First-principles data

compound; symmetry; case; functional; average outward relaxation of the first-neighbor shell around the defect [Å]; greatest distance moved by any host atom [Å]
Al3Ga3PSb5; No. 156; neutral V_Sb (site 1 of 5), supercell size: 36 atoms; LDA; -0.574; 0.985
Al5CoMoTi; No. 123; neutral V_Al (next to 8 Al and 4 Mo), supercell size: 32 atoms; PBE; -0.040; 0.088
HfZr2S6; P-3m1; neutral Hf vacancy, 36-atom cell; PBEsol; -0.146; 1.582
AuAg3; P-6m2; neutral Au-on-Ag antisite (next to 12 Ag), 36-atom cell; PBEsol; 0.003; 0.004